formula  symmetry  system  theory  minimum B-Nb distance [angstrom]  B offset from the closest perfect-lattice C position (a vacancy) [angstrom]
NbC (niobium carbide)  Fm3̄m  boron trapped by the carbon vacancy, nearest neighbors of B: 6 Nb  r2SCAN  2.26  0.00